DFT results

We ran HSE06 on B on the Si site near the a-SiO2/a-InGaZnO4 heterointerface (interface model 2) (a-SiO2 side of interface 1, d = 3.0 Å) (remark: one site in one model; this method missed its lab check) and found that its thermodynamic transition level ε(+1/0) relative to the valence band maximum of amorphous InGaZnO4 is 0.59 eV.
When a Fe_i center in beta-silicon nitride in P6_3/m (orientation-averaged, defect charge +1, spin moment 3 μB, concentration 1·10²⁰ cm⁻³, neglecting scattering by free electrons and holes) is calculated with PBEsol (partly with r2SCAN force constants) + T-matrix and Boltzmann transport (remark: the same calculation in r2SCAN missed its lab check on dopants that give free carriers; the defect's scattering is probably a little low; leaves out scattering by the defect's spin or reorientation; this method makes the pure crystal's conductivity far too high), the phonon thermal conductivity at room temperature with mean free paths limited to 20 nm by boundary scattering is 21.3 W/(m·K), the phonon thermal conductivity at room temperature with mean free paths limited to 100 nm by boundary scattering is 48.8 W/(m·K) and the phonon thermal conductivity at room temperature with mean free paths limited to 1000 nm by boundary scattering is 86.4 W/(m·K).
We ran r2SCAN on r2SCAN+rVV10 geometries on an N atom (bonded to 2 C) of intact adsorbed 1,2,4-triazole on Ru(0001) with one hcp-bound O atom per four top-layer Ru atoms (2×2 periodicity) (surface coverage 0.99 nm⁻²) and found that its ground-state Bader charge of N is -1.24 e, its Bader charge of N with the core hole (hole charge included) is -1.15 e and its adsorbate Bader electron gain in the core-hole state (overstates charge transfer) is 0.55.
We ran r2SCAN+rVV10 on the 8-cation-layer rutile (P42/mnm) SnO2(110) slab in vacuum (clean surface) (remark: not checked against measurements) and found that its average bond length in cation layer 1 from the surface (averaged over both surfaces) is 2.051 Å, its average bond length in cation layer 2 from the surface (averaged over both surfaces) is 2.061 Å, its average bond length in cation layer 3 from the surface (averaged over both surfaces) is 2.061 Å and its average bond length in cation layer 4 from the surface (averaged over both surfaces) is 2.061 Å.
We ran PBEsol on Al0.75Sc0.25N (wurtzite), O content 6.25% of anion sites, compensating cation vacancies 2.08% of cation sites (fully relaxed, single Al35Sc12N45O3 SQS) and found that its static relative permittivity εr normal to c at constant strain is 9.38 and its c-axis static dielectric constant, strain-clamped is 12.33.
We ran TASK on interstitial H near the interface of amorphous HfO2 on amorphous InGa3Zn2O8 (1.9 Å into the amorphous InGa3Zn2O8 from interface 2, bonded to 1 O at charge +1, bonded to 1 In at charge -1) (remark: one site in one model; one charge is only metastable; the glass itself may hold the carrier; includes a wider rearrangement of the stack; the same calculation in HSE06 missed its lab check) and found that its thermodynamic transition level ε(+1/-1) relative to the valence band maximum of amorphous InGa3Zn2O8 is 3.06 eV.
We ran r2SCAN+rVV10 on rev-vdW-DF2 geometries on an ordered monolayer of the phosphonic acid C6H7O3P (R-PO(OH)2 → RPO3H* + ½ H2, R = phenyl) on adsorbate-free Au(111) surface (grafting density 4.58 molecules/nm², 2 per simulation cell) (remark: this kind of calculation missed its lab check; such changes were mostly too negative; without the herringbone reconstruction) and found that its work-function modification Δϕ due to the coating is -1.13 eV.
We ran RPBE//rev-vdW-DF2 on the reaction WCp2* + H* → W(Cp)* + CpH* on W(110) (remark: this method puts whole depositions too far uphill) and found that its energy change of the surface reaction, each species adsorbed on its own is 0.26 eV.
We ran rev-vdW-DF2 on the Mo(111) surface with a 2,4-pentanedionate adlayer (1.55 nm² cell, acac: acetylacetonate) (remark: not checked against measurements) and found that its mean formation energy per adsorbate at 0.6 per nm², referenced to CH4(g), H2O(g) and H2(g) is 2.29 eV, its mean formation energy per adsorbate at 1.9 per nm², referenced to CH4(g), H2O(g) and H2(g) is 2.19 eV, its mean formation energy per adsorbate at 2.6 per nm², referenced to CH4(g), H2O(g) and H2(g) is 2.45 eV, its mean formation energy per adsorbate at 3.2 per nm², referenced to CH4(g), H2O(g) and H2(g) is 2.73 eV and its mean formation energy per adsorbate at 3.9 per nm², referenced to CH4(g), H2O(g) and H2(g) is 3.14 eV.
When gaseous IrO (name: iridium monoxide) is calculated with r2SCAN-D4//ωB97X-D3(BJ) (remark: not checked against measurements; includes a large, rough spin-orbit shift), the vertical electron detachment energy of the anion is 2.23 eV.
When gaseous HfCl3(NH3) (name: amminetrichlorohafnium) is calculated with ωB97M-V//ωB97X-D3(BJ), the Hf 5d character of the added electron's orbital in the geometry-optimised anion is 55 %, the Hf 6s character of the added electron's orbital in the geometry-optimised anion is 35 %, the fraction of the excess-electron orbital not spanned by the occupied free-atom shells at the anion equilibrium geometry is 6 % and the r_rms of the extra electron's orbital in the relaxed anion is 2.1 Å.
When a W_i center in cubic gallium phosphide is calculated with DD-RSH-CAM (remark: a lower state may be missing; this method missed its lab check on levels), the full width at half maximum of the emission band at room temperature for electron capture at charge +1 is 0.23 eV.
We ran harmonic transition-state theory on rev-vdW-DF2 on CH3CH2CH3(ads) → CH3CH2CH2(ads) + H(ads) on CoSi(100) with mixed Co/Si termination (remark: this method missed its lab check on barriers) and found that its decadic logarithm of the forward rate coefficient in s⁻¹ at 200 °C is 5.1, its decadic logarithm of the forward rate coefficient in s⁻¹ at 300 °C is 6.2, its decadic logarithm of the forward rate coefficient in s⁻¹ at 400 °C is 7.0, its common logarithm of the rate constant of the back reaction in s⁻¹ per site, at 300 °C and unit coverages is 7.9 and its log10 of the reactive sticking probability at 300 °C is -4.9.
When B on Si's site next to N on O's site in alpha-quartz SiO2 in P3221 (charge +1, spin 1/2, about C1 symmetry, nucleus: O with 1 B at 1.32 Å and 1 Si at 1.65 Å, 2.4 Å from the atom with the most spin) is calculated with HSE06, the integrated p spin density inside the atomic PAW sphere is 0.008 electrons.
When an F atom (in CF2; bonded to C; one of 2 alike) of reacted CF3 (split into CF2 (on Si) and F (on Si)) on bare NiSi(010), in the setting Pnma, whose b is the shortest axis (coverage 0.89 per nm²) is calculated with RPBE ΔSCF on r2SCAN+rVV10 geometries (remark: not checked against measurements; the thin slab distorts; the surface is metastable, as it has a lower form; other products may be lower), the ΔBE(F 1s) vs. F bonded to H in HF(g) (adsorbate-free surface work function Φ added) is -3.86 eV.
When AlF overlayer on Ir(111) (in-plane cell area 1.03 nm²) is calculated with RPBE//rev-vdW-DF2 (remark: not checked against measurements), the integral adsorption energy per adsorbate at 14.5 nm⁻² (negative if bound) is -2.50 eV and the integral adsorption energy per adsorbate at 15.5 nm⁻² (negative if bound) is -2.32 eV.